DFT results

crystal  space group  system  theory  remark  result
otherwise clean Si(001)-2×1, with one Ge atom just under the site  -  reaction SiH2* → SiH* + H* (decomposition of an adsorbed fragment; the group's H moves to a surface Si atom that is bonded to its site) bridging neighbouring atoms of two dimers in one row (Si and Si), 2.36 nm² cell  transition-state theory on r2SCAN+rVV10  this method missed its lab check on barriers; a state with two lone dangling bonds may have a lower, spin-polarized form  log10 of the rate constant of crossing the barrier in s⁻¹ (400 °C) 6.0; log10 of the rate constant of crossing the barrier in s⁻¹ (600 °C) 7.6; log10 of the rate constant of crossing the barrier in s⁻¹ (800 °C) 8.6; log10 of the rate constant of crossing the barrier in s⁻¹ (1000 °C) 9.4
gaseous SiF2ClBr  -  name: bromochlorodifluorosilane  CCSD(T)//ωB97X-D3(BJ)  not checked against measurements  adiabatic electron affinity 0.61 eV; anion vertical detachment energy 2.76 eV
F-terminated m-HfO2(-111) (18.3 F nm⁻²)  -  top Hf atom (originally bonded to already come out onto the surface, 6.3 Å from its site, and has 6 F) carrying 1 C2H5 (the surface has 1 F fewer), reconstructed surface, 1.31 nm² cell  r2SCAN+rVV10  the surface has many rebuilt forms, and lower ones may exist; the surface is metastable, as it has a lower form  Bader charge of the Hf atom 2.70 e; total Bader charge of the ligands -0.49 e; outward displacement of the Hf atom 0.05 Å; length of the Hf atom's shortest bond to the surface 2.18 Å; number of the Hf atom's remaining bonds to the surface 3
amorphous InGaZnO4 of low density (5.24 g/cm³)  -  O atom (bonded to 2 In, 1 Ga and 1 Zn at 1.88 to 2.32 Å), defect-free, quenched sample 3  LAK on r2SCAN geometries  such values missed their lab check; a learned potential made the glass  quadrupole coupling C_Q of ¹⁷O -2.85 MHz
bare silicon (001) surface with a 2×1 reconstruction  -  band of the symmetric stretch of H bonded to two Si (one mode per cell) at the reacting site after the step Si2H6(g) → Si2H5* + H* (at the two atoms of one dimer (bare Si and bare Ge)), 2.4 nm² supercell  r2SCAN+rVV10  the product may have lower forms  harmonic wavenumber 992 cm-1; harmonic wavenumber with D in place of H 712 cm-1
reaction Rh(acac)* + H* → Rh* + Hacac* on Rh(211)  -  Hacac: acetylacetone (enol), acac: acetylacetonate  optB88-vdW//rev-vdW-DF2  this method puts whole depositions too far uphill  reaction energy (each species adsorbed separately) 0.28 eV
alpha-quartz silicon(IV) oxide  P3221  Re on the Si site, total magnetization (μB): 4 for q = -1, 3 for q = -2, metastable minimum for q = -2  HSE06  the spin is unsure  transition level above valence band (-1/-2) 7.29 eV; transition level below conduction band (-1/-2) 0.53 eV
MoHCp2 adsorbed on Mo(321)  -  -  RPBE//rev-vdW-DF2  the same calculation in rev-vdW-DF2 missed its lab check; some starts fell apart, so it may be short-lived  formation energy (against Mo(s), CH4(g) and H2(g)) 10.78 eV
one Ir atom on free-standing monolayer 1H-MoS2 with three empty S columns about one ring  -  at its deepest site  r2SCAN+rVV10  -  distance from the sheet's mid-plane 0.68 Å; Bader charge of Ir -0.75 e; Hirshfeld moment of Ir 0.08 μB; net spin moment 1 μB; shortest Ir-Mo distance 2.34 Å
gaseous CH2C≡CH  -  name: propargyl radical  ωB97M-V//ωB97X-D3(BJ)  -  C 2p share of the orbital emptied by vertical ionization 99 %; root-mean-square radius of the orbital emptied by vertical ionization 1.7 Å
hydroxylated (001)-oriented monoclinic HfO2 surface with 7.6 × 10¹⁴ bridging OH/cm²  -  band of the bend of OH bonded to two Hf (the 2nd highest in wavenumber of 5 such; one mode per cell) at the reacting site after the step O-H* + HfCl4 → O-HfCl3* + HCl, 1.1 nm² supercell  rev-vdW-DF2  such values missed their lab check in r2SCAN+rVV10; the product may have lower forms  harmonic wavenumber 1042 cm-1
aqueous half-reaction [SnCl3(OH)(H2O)2] + 2 e⁻ ⇌ [SnCl3(OH)]²⁻ + 2 H2O  -  -  ωB97M-V/SMD//B3LYP-D4 with 12 explicit outer waters  the method's mean absolute error on like measurements is 0.19 V; a species often fell apart among outer waters  standard reduction potential vs SHE -0.10 V